Computed values

AcGaPt (No. 189) by r²SCAN → net magnetic moment μ 0.00 Bohr magnetons per atom
Be2O4Si (No. 122) by r²SCAN → net magnetic moment μ 0.00 Bohr magnetons per atom
Cs2Pb2O3 (I213) by r²SCAN → net magnetic moment μ 0.00 Bohr magnetons per atom
wadsleyite (Mg2SiO4) (Imma) by r²SCAN → net magnetic moment μ 0.00 Bohr magnetons per atom
Hf3KSb2 (No. 123) by r2SCAN+rVV10 → net magnetic moment μ 0.00 Bohr magnetons per atom
Be2O7SiY2 (No. 4) by r²SCAN → net magnetic moment μ 0.00 Bohr magnetons per atom
As2NbSiTe (No. 156) by r2SCAN+rVV10 (remark: the magnetic order is undecided) → net magnetic moment μ 0.18 Bohr magnetons per atom
MgOsSi (No. 62) by PBEsol → net magnetic moment μ 0.00 Bohr magnetons per atom
Cu5Ga3S7 (No. 8) by r²SCAN → net magnetic moment μ 0.00 Bohr magnetons per atom
LaNiSb (No. 194) by r²SCAN → net magnetic moment μ 0.00 Bohr magnetons per atom
NpBi2 (Cmmm) by r²SCAN → net magnetic moment μ 0.00 Bohr magnetons per atom
ordered In0.25Al0.75N (No. 6) by r²SCAN → net magnetic moment μ 0.00 Bohr magnetons per atom
Al2Ge2La (No. 164) by PBE → net magnetic moment μ 0.00 Bohr magnetons per atom
sulvanite-type Cu3NbTe4 by r2SCANh → net magnetic moment μ 0.00 Bohr magnetons per atom
B6MoNbTi (No. 8) by r²SCAN → net magnetic moment μ 0.00 Bohr magnetons per atom
Cl4CuGa (No. 218) by r²SCAN → net magnetic moment μ 0.00 Bohr magnetons per atom
BrClFe (No. 17) by r²SCAN → net magnetic moment μ 0.00 Bohr magnetons per atom
AlGaPt5Zr (No. 107) by r²SCAN → net magnetic moment μ 0.00 Bohr magnetons per atom
F6PbSi (No. 148) by r²SCAN → net magnetic moment μ 0.00 Bohr magnetons per atom
Cs4F7Li3 (No. 5) by r²SCAN → net magnetic moment μ 0.00 Bohr magnetons per atom
Ag2Cr2O7 (No. 2) by r2SCAN+U → net magnetic moment μ 0.00 Bohr magnetons per atom
I2OTa (No. 12) by HSE06+D3 → net magnetic moment μ 0.00 Bohr magnetons per atom
O8Te2Th5 (No. 139) by r2SCAN+rVV10 → net magnetic moment μ 0.00 Bohr magnetons per atom
GaInO4Zn (No. 160) by r²SCAN → net magnetic moment μ 0.00 Bohr magnetons per atom
K5N3O10 (No. 44) by r²SCAN → net magnetic moment μ 0.00 Bohr magnetons per atom
beta-Br3CsSn by r2SCAN+rVV10 → net magnetic moment μ 0.00 Bohr magnetons per atom
Al2MgSe4 (No. 82) by r2SCAN+rVV10 → net magnetic moment μ 0.00 Bohr magnetons per atom
B4CdMo4 (No. 115) by r2SCAN+rVV10 → net magnetic moment μ 0.00 Bohr magnetons per atom
CaMo6S6Se2 (No. 148) by r²SCAN (remark: the magnetic order is undecided) → net magnetic moment μ 0.09 Bohr magnetons per atom
AgAlI4 (No. 121) by HSE06+D3 → net magnetic moment μ 0.00 Bohr magnetons per atom
NaLiHf2Ge2 (P-4m2) by PBE → net magnetic moment μ 0.00 Bohr magnetons per atom
PdPtSb2 (P-3m1) by PBEsol → net magnetic moment μ 0.00 Bohr magnetons per atom